Simulation summary

[LDA] PuH₃ in P6₃/mmc, hexagonal, La-for-Pu substitution, site fraction 1/6: average DOS within approximately ±0.4 eV of the Fermi level = 1.205 states/eV per atom, spin polarization near the Fermi level = 95.53 %, net spin magnetisation per cell = 24.54 Bohr magnetons, maximum local spin moment = 3.927 Bohr magnetons
[r²SCAN] Zr₂S₃ in R-3, rhombohedral: lattice parameter a = 6.271 Å, unit cell dimension c = 18.59 Å
[rVV10] BaMgPt₂Al in I-4m2, tetragonal: calculated energy gap = 0.00 eV
[HSE] Mg₆In₂Ga in P-62m, hexagonal, neutral native Ga interstitial, 27 atoms per supercell: average DOS within approximately ±0.4 eV of the Fermi level = 0.277 states/eV per atom
[r²SCAN] AgAuC₂N₂S₂ in Cc, monoclinic: m_e* = 0.59 m_e
[GGA-PBEsol] Sc₃MnS₆ in R3, rhombohedral, Hf-for-Sc substitution (site 1 of 3), site fraction 1/9 (remark: doubtful: the average over energy may be far from the value at the Fermi level itself, and can even change the other way): average DOS within approximately ±0.4 eV of the Fermi level = 0.245 states/eV per atom
[r²SCAN] MgZr₂Pt₂ in P4/mbm, tetragonal, neutral interstitial H, 30 atoms per supercell: average DOS within approximately ±0.4 eV of the Fermi level = 0.586 states/eV per atom
[r²SCAN] GeTe in P4/m, Pb substituting for Ge (5-fold site), 1 in 16: lattice parameter a = 11.48 Å, unit cell dimension c = 4.036 Å, mean dopant–neighbour distance over the 5 closest atoms = 3.067 Å, lattice volume change on a per-atom basis = 2.196 %